DFT results

formula & case & functional & remark & energy of the solute at its most stable segregation site minus that at an interstitial site in bulk RhAl [eV] \\
\hline
interstitial B at the Σ3 (112)[1-10] symmetric tilt grain boundary in CsCl-type RhAl & one solute atom per 0.87 nm² & r2SCAN meta-GGA & not checked against measurements & -2.35 \\